Computed values

| Compound | Case | Theory | Remark | Adsorption energy (negative if bound) [eV] | Change in adsorption energy from the clean surface (positive if weaker) [eV] |
|---|---|---|---|---|---|
| N2 on CH2CHCHCH2/Mo(110) at a precoverage of 1.8 CH2CHCHCH2/nm² | surface cell area 1.12 nm² | optB88-vdW//rev-vdW-DF2 | the same calculation in rev-vdW-DF2 missed its lab check on clean surfaces; the layer has a lower arrangement that the search missed | -1.50 | 0.00 |